Computed values

With optB88-vdW//r2SCAN+rVV10, we obtain for the reaction MoO2Cl2 → MoO2Cl* + Cl* on Mo(110)-(2×1)-O (0.5 ML, threefold hollow sites) (1.12 nm² cell) (remark: r2SCAN+rVV10 missed its lab check on barriers; a lower path may exist; its electronic state is in doubt; other bonds change too; the path was followed in a higher electronic state) a saddle-point energy relative to the isolated reactants of -1.81 eV.